## NbI2Cl2 (Immm, #71)
Boltzmann equation in r²SCAN+rVV10 results
off-diagonal share of the lattice thermal conductivity at 300 K from r2SCAN Boltzmann transport: 3.64 %
κph anisotropy ratio (max/min, 300 K, r2SCAN-BTE): 4.95
κ_lat along the lowest-conductivity axis (T = 300 K, BTE, r²SCAN): 0.84 W/mK
mean fractional phonon linewidth at T = 300 K from r²SCAN Boltzmann transport calculations: 1.91 %
isotropic average of the lattice thermal conductivity tensor at 300 K (Boltzmann transport, r2SCAN meta-GGA): 1.98 W/mK

## barium tritelluride (P-42_1m, #113)
Boltzmann equation in r²SCAN results
off-diagonal share of the lattice thermal conductivity at 300 K from r2SCAN Boltzmann transport: 13.26 %
κph anisotropy ratio (max/min, 300 K, r2SCAN-BTE): 1.17
κ_lat along the lowest-conductivity axis (T = 300 K, BTE, r²SCAN): 0.59 W/mK
mean fractional phonon linewidth at T = 300 K from r²SCAN Boltzmann transport calculations: 3.63 %
avg. lattice thermal conductivity (LTC) at 300 K with the r2SCAN meta-GGA: 0.621 W/mK

## aluminium tetraoxycarbide (Cmc2_1, #36)
Boltzmann equation in r²SCAN results
off-diagonal share of the lattice thermal conductivity at 300 K from r2SCAN Boltzmann transport: 0.55 %
κph anisotropy ratio (max/min, 300 K, r2SCAN-BTE): 1.61
minimum over directions of the r2SCAN lattice thermal conductivity (LTC) at 300 K: 37.1 W/mK
mean fractional phonon linewidth at T = 300 K from r²SCAN Boltzmann transport calculations: 0.39 %
isotropic average of the lattice thermal conductivity tensor at 300 K (Boltzmann transport, r2SCAN meta-GGA): 47.73 W/mK

## SrCdGa4O8 (Imm2)
Boltzmann equation in r²SCAN results
off-diagonal share of the lattice thermal conductivity at 300 K from r2SCAN Boltzmann transport: 35.44 %
lattice thermal conductivity anisotropy κ_max/κ_min at 300 K (r2SCAN): 1.19
minimum over directions of the r2SCAN lattice thermal conductivity (LTC) at 300 K: 1.24 W/mK
mean fractional phonon linewidth ⟨Γ/ω⟩ at T = 300 K from r²SCAN: 7.5 %
isotropic average of the lattice thermal conductivity tensor at 300 K (Boltzmann transport, r2SCAN meta-GGA): 1.39 W/mK

## spinel CdRh2O4
Boltzmann equation in r²SCAN results
off-diagonal share of the lattice thermal conductivity at 300 K from r2SCAN Boltzmann transport: 2.02 %
κph anisotropy ratio (max/min, 300 K, r2SCAN-BTE): 1.00
minimum over directions of the r2SCAN lattice thermal conductivity (LTC) at 300 K: 25.0 W/mK
mean fractional phonon linewidth at T = 300 K from r²SCAN Boltzmann transport calculations: 0.49 %
isotropic average of the lattice thermal conductivity tensor at 300 K (Boltzmann transport, r2SCAN meta-GGA): 25.03 W/mK

## CdMnGa4Se8 (P-4, #81)
Boltzmann equation in r²SCAN+rVV10 results
off-diagonal share of the lattice thermal conductivity at 300 K from r2SCAN Boltzmann transport: 2.00 %
mean fractional phonon linewidth at T = 300 K from r²SCAN Boltzmann transport calculations: 0.90 %

## Cd3TeSe2 (Fdd2, #43)
Boltzmann equation in r²SCAN+rVV10 results
off-diagonal share of the lattice thermal conductivity at 300 K from r2SCAN Boltzmann transport: 9.82 %
κph anisotropy ratio (max/min, 300 K, r2SCAN-BTE): 1.14
κ_lat along the lowest-conductivity axis (T = 300 K, BTE, r²SCAN): 2.54 W/mK
mean fractional phonon linewidth at T = 300 K from r²SCAN Boltzmann transport calculations: 3.20 %
isotropically averaged lattice contribution to the thermal conductivity at 300 K (vdW-corrected r2SCAN): 2.69 W/mK

## CuGaSnS4 (I-4, #82)
Boltzmann equation in r²SCAN results
off-diagonal share of the lattice thermal conductivity at 300 K from r2SCAN Boltzmann transport: 0.74 %
lattice thermal conductivity anisotropy κ_max/κ_min at 300 K (r2SCAN): 1.34
minimum over directions of the r2SCAN lattice thermal conductivity (LTC) at 300 K: 8.95 W/mK
mean fractional phonon linewidth ⟨Γ/ω⟩ at T = 300 K from r²SCAN: 1.4 %
isotropic average of the lattice thermal conductivity tensor at 300 K (Boltzmann transport, r2SCAN meta-GGA): 9.96 W/mK

## CaSb2Te4 (R-3m, #166)
Boltzmann equation in r²SCAN+rVV10 results
off-diagonal share of the lattice thermal conductivity at 300 K from r2SCAN Boltzmann transport: 6.00 %
κph anisotropy ratio (max/min, 300 K, r2SCAN-BTE): 2.97
κ_lat along the lowest-conductivity axis (T = 300 K, BTE, r²SCAN): 0.90 W/mK
mean fractional phonon linewidth at T = 300 K from r²SCAN Boltzmann transport calculations: 1.90 %
isotropic average of the lattice thermal conductivity tensor at 300 K (Boltzmann transport, r2SCAN meta-GGA): 2.09 W/mK

## brizziite (sodium metaantimonate)
Boltzmann equation in r²SCAN+rVV10 results
off-diagonal share of the lattice thermal conductivity at 300 K from r2SCAN Boltzmann transport: 2.06 %
κph anisotropy ratio (max/min, 300 K, r2SCAN-BTE): 3.82
κ_lat along the lowest-conductivity axis (T = 300 K, BTE, r²SCAN): 3.34 W/mK
mean fractional phonon linewidth at T = 300 K from r²SCAN Boltzmann transport calculations: 1.29 %
isotropic average of the lattice thermal conductivity tensor at 300 K (Boltzmann transport, r2SCAN meta-GGA): 9.62 W/mK
average κ_lat (r2SCAN+vdW, 300 K, grain size 20 nm): 3.5 W/mK

## β-calcium pentafluoroaluminate
Boltzmann equation in r²SCAN results
off-diagonal share of the lattice thermal conductivity at 300 K from r2SCAN Boltzmann transport: 26.95 %
κph anisotropy ratio (max/min, 300 K, r2SCAN-BTE): 1.72
κ_lat along the lowest-conductivity axis (T = 300 K, BTE, r²SCAN): 2.05 W/mK
mean fractional phonon linewidth at T = 300 K from r²SCAN Boltzmann transport calculations: 3.96 %
avg. lattice thermal conductivity (LTC) at 300 K with the r2SCAN meta-GGA: 2.69 W/mK

## Al2GeTe (I-42d, #122)
Boltzmann equation in r²SCAN results
off-diagonal share of the lattice thermal conductivity at 300 K from r2SCAN Boltzmann transport: 1.00 %
lattice thermal conductivity anisotropy κ_max/κ_min at 300 K (r2SCAN): 1.06
minimum over directions of the r2SCAN lattice thermal conductivity (LTC) at 300 K: 21.46 W/mK
mean fractional phonon linewidth ⟨Γ/ω⟩ at T = 300 K from r²SCAN: 0.7 %
isotropic average of the lattice thermal conductivity tensor at 300 K (Boltzmann transport, r2SCAN meta-GGA): 22.35 W/mK

## Ba3SiO5 (I4/mcm)
Boltzmann equation in r²SCAN results
off-diagonal share of the lattice thermal conductivity at 300 K from r2SCAN Boltzmann transport: 29.00 %
κph anisotropy ratio (max/min, 300 K, r2SCAN-BTE): 1.08
κ_lat along the lowest-conductivity axis (T = 300 K, BTE, r²SCAN): 1.30 W/mK
mean fractional phonon linewidth ⟨Γ/ω⟩ at T = 300 K from r²SCAN: 6.1 %
isotropic average of the lattice thermal conductivity tensor at 300 K (Boltzmann transport, r2SCAN meta-GGA): 1.37 W/mK

## KNa2AsO4 (I-42m, #121)
Boltzmann equation in r²SCAN results
off-diagonal share of the lattice thermal conductivity at 300 K from r2SCAN Boltzmann transport: 15.00 %
κph anisotropy ratio (max/min, 300 K, r2SCAN-BTE): 1.71
κ_lat along the lowest-conductivity axis (T = 300 K, BTE, r²SCAN): 1.60 W/mK
mean fractional phonon linewidth at T = 300 K from r²SCAN Boltzmann transport calculations: 4.60 %
avg. lattice thermal conductivity (LTC) at 300 K with the r2SCAN meta-GGA: 2.4 W/mK

## brownmillerite C2A
Boltzmann equation in r²SCAN results
off-diagonal share of the lattice thermal conductivity at 300 K from r2SCAN Boltzmann transport: 16.33 %
κph anisotropy ratio (max/min, 300 K, r2SCAN-BTE): 1.34
κ_lat along the lowest-conductivity axis (T = 300 K, BTE, r²SCAN): 4.62 W/mK
mean fractional phonon linewidth at T = 300 K from r²SCAN Boltzmann transport calculations: 3.42 %
avg. lattice thermal conductivity (LTC) at 300 K with the r2SCAN meta-GGA: 5.4 W/mK

## Mg2TaN3 (Cmc2_1, #36)
Boltzmann equation in r²SCAN results
off-diagonal share of the lattice thermal conductivity at 300 K from r2SCAN Boltzmann transport: 0.45 %
κph anisotropy ratio (max/min, 300 K, r2SCAN-BTE): 1.20
minimum over directions of the r2SCAN lattice thermal conductivity (LTC) at 300 K: 31.4 W/mK
mean fractional phonon linewidth at T = 300 K from r²SCAN Boltzmann transport calculations: 0.59 %
isotropic average of the lattice thermal conductivity tensor at 300 K (Boltzmann transport, r2SCAN meta-GGA): 33.75 W/mK